According to r2SCAN ΔSCF on r2SCAN+rVV10 geometries, an O atom (in C4H10AlO4; bonded to H and O) of the adsorbed product of the step O-AlMe(OiPr)* + O3 → O-AlMe(OCMe2-OOOH)* (earlier: AlMe2(OiPr) monomer binds at O-H and loses Me as CH4) on α-cristobalite SiO2(101) slab with single (Q3) silanols at a coverage of 4.9 nm⁻² (adsorbed at a surface density of 0.61 × 10¹⁴ per cm²) (remark: its lab check passed, but had no case like this; the product may have lower forms; less sure, as electrons probably drifted into a level that the hole pulls down) has an O 1s core ionization energy (relative to the vacuum level of the surface with no adsorbate, calibrated using one experimental peak) of 539.17 eV, an oxygen 1s core-electron binding energy shift (ΔCEBE) from the same level in the substrate of 1.19 eV and a ΔBE_final(O 1s) vs. substrate peak of -0.09 eV.
At the HSE06 ΔSCF on r2SCAN+rVV10 geometries level, a surface O atom (bonded to 2 Ga, and to Zr of the adsorbate; 0.2 Å below the adsorbate-free surface's top heavy atom) beside intact adsorbed ZrCp(NMe2)3 on clean amorphous InGaZnO4 (adsorbed at a surface density of 0.86 × 10¹⁴ per cm²) (remark: its lab check passed, but had no case like this; one small patch, and a learned potential made the glass; at best metastable, as a reacted form is lower) shows an O 1s core ionization energy (relative to the vacuum level of the surface with no adsorbate, calibrated using one experimental peak) of 535.88 eV and an oxygen 1s core-electron binding energy shift (ΔCEBE) from the same level in the substrate of -0.16 eV.
According to HSE06 ΔSCF on r2SCAN+rVV10 geometries, an O atom (in a molecule with no bond to the surface; bonded to H and C; donating an H bond to O) of intact adsorbed HCOOH on Si(100)-(2×1) with one OH and one H coadsorbed on each dimer in a non-alternating arrangement along the row (adsorbed at a surface density of 0.85 × 10¹⁴ per cm²) (remark: at best metastable, as a reacted form is lower; less sure, as electrons probably drifted into a level that the hole pulls down) has an O 1s core ionization energy (relative to the vacuum level of the surface with no adsorbate, calibrated using one experimental peak) of 538.37 eV.
At the HSE06 ΔSCF on r2SCAN+rVV10 geometries level, a surface O atom (bonded to H and 2 Hf; 0.2 Å above the adsorbate-free surface's top heavy atom) beside reacted H2O (split into OH (on Hf) and H (on O)) on pristine (001) facet of m-HfO2 (adsorbed at a surface density of 0.95 × 10¹⁴ per cm²) (remark: its lab check passed, but had no case like this; the surface is metastable, as it has a lower form; other products may be lower) shows an O 1s core ionization energy (relative to the vacuum level of the surface with no adsorbate, calibrated using one experimental peak) of 537.74 eV and an oxygen 1s core-electron binding energy shift (ΔCEBE) from the same level in the substrate of 1.70 eV.